We ran r²SCAN+rVV10 with HSE06 band edges on Pbcn CaNb2O6(100) on P63/mmc MoSe2(0001) and found that its hole barrier from CaNb2O6 into MoSe2 is 0.328 eV and its electron barrier from MoSe2 into CaNb2O6 is 4.21 eV.
We ran r²SCAN+rVV10 on a film of LaCuOS (001) on BeO (10-10) and found that its interface separation energy is 0.769 J/m^2, its minimum distance across the interface d_min is 2.05 Å and its interface dipole barrier is 0.165 eV.
When Ru (0001) on YAlO3 (100) (orthorhombic perovskite type) is calculated with r²SCAN+rVV10, the interfacial distance is 2.07 Å.
When a film of Ag (111) on t-ZrO2 (100), coincidence cell 4 is calculated with r²SCAN+rVV10, the minimum distance across the interface d_min is 2.43 Å and the interface dipole barrier is 0.846 eV.
We ran r²SCAN+rVV10 with HSE06 band edges on SrO2 (001) on top of SnO2 (100) and found that its hole barrier from SrO2 into SnO2 is 2.24 eV and its electron barrier from SnO2 into SrO2 is 4.09 eV.
When Pm-3m HfRu(110) on Pnma Pd3B(001) is calculated with r²SCAN+rVV10, the interface separation energy is 4.22 J/m^2, the minimum distance across the interface d_min is 2.05 Å and the work function difference (HfRu minus Pd3B) is -0.428 eV.
When Ni2Mn (space group Cmmm) is calculated with DFT (r2SCAN), the ΔE_f is -0.19 eV/atom.
We ran r²SCAN+rVV10 with HSE06 band edges on the TiN (100)/Cu2ZnSiTe4 (001) interface (remark: this method failed a lab check: a barrier's change between two metals on one substrate) and found that its n-type SBH is 0.0812 eV and its p-type SBH is 0.797 eV.